crystal	space group	system	theory	calculated energy gap [eV]
Ni2CuAl4	R-3m, rhombohedral	(11-20) surface, film 8.1 angstroms in thickness	r²SCAN	0.00